DFT results

* wurtzite gallium(III) nitride, complex of an In-for-Ga substitution and a Ga-site vacancy, lowest-energy state along the hop path: r²SCAN (remark: a rival form or path lies close; not checked against measurements) charge-state -3 relaxation volume, Fermi level pinned to the valence band edge 11.4 Å^3, V_rel (q = -3, EF = CBM) -5.7 Å^3
* rutile stannic oxide, Cu-for-Sn substitution, ground-state configuration in each charge state: HSE06 (remark: not checked against measurements) charge-state +1 relaxation volume, Fermi level pinned to the valence band edge -2.0 Å^3, V_rel (q = +1, EF = CBM) 6.8 Å^3
* diamond cubic silicon (Fd-3m, no. 227), complex of interstitial O and interstitial O, ground-state configuration in each charge state: r²SCAN relaxation volume in charge state 0 19.8 Å^3, slope of the defect formation energy versus biaxial strain in the (001) plane (tensile positive) for charge state 0 -152 meV/%, minimum ∂E_form/∂ε over orientations, uniaxial tension along [110] with lateral relaxation, charge state 0 -150 meV/%, maximum ∂E_form/∂ε over orientations, uniaxial tension along [110] with lateral relaxation, charge state 0 9 meV/%
* alpha-aluminium oxide, complex of a F-for-O substitution and a F-for-O substitution, ground-state configuration in each charge state: HSE06 (remark: not checked against measurements) relaxation volume in charge state 0 10.6 Å^3, slope of the defect formation energy versus biaxial strain in the (001) plane (tensile positive) for charge state 0 -373 meV/%, minimum ∂E_form/∂ε over orientations, uniaxial tension along [100] with lateral relaxation, charge state 0 -157 meV/%, maximum ∂E_form/∂ε over orientations, uniaxial tension along [100] with lateral relaxation, charge state 0 -79 meV/%